Simulation summary

1. PuCu2P2 (space group #164): DFT (r2SCAN) size of the spin moment per plutonium atom with spin-orbit interaction included 4.21 Bohr magnetons
2. Ba3CuPtO6 (space group C2/c): r2SCAN+U size of the spin moment per copper atom with spin-orbit interaction included 0.64 Bohr magnetons
3. Rb2Li2PuO6 (space group R-3m): DFT (r2SCAN) size of the spin moment per plutonium atom with spin-orbit interaction included 0.21 Bohr magnetons, total spin mag. moment incl. SO coupling 0.13 μB per formula unit
4. KScNpCl6 (space group C2/c): r2SCAN+U size of the spin moment per scandium atom with spin-orbit interaction included 0.49 Bohr magnetons, size of the spin moment per neptunium atom with spin-orbit interaction included 3.68 Bohr magnetons, total spin mag. moment incl. SO coupling 4.88 μB per formula unit
5. Tl3PaBr7 (space group #8): r2SCAN+rVV10 size of the spin moment per protactinium atom with spin-orbit interaction included 0.88 Bohr magnetons, total spin mag. moment incl. SO coupling 0.93 μB per formula unit
6. MnAlTe4 (space group #10): r2SCAN+rVV10 size of the spin moment per manganese atom with spin-orbit interaction included 3.49 Bohr magnetons
7. C6H18MnN4Se3Sn (space group #2): r2SCAN+rVV10 size of the spin moment per manganese atom with spin-orbit interaction included 4.16 Bohr magnetons
8. Y2CoPt4Ga3 (space group #115): DFT (r2SCAN) size of the spin moment per cobalt atom with spin-orbit interaction included 2.00 Bohr magnetons